MACE-MPA-0 (machine-learned potential) gives Co3Ni2Ru5 [Amm2, orthorhombic] (Amm2 configuration, 40% heteroatomic pairs) an energy relative to the Amm2 order with 60% unlike pairs of 12.53 meV/atom.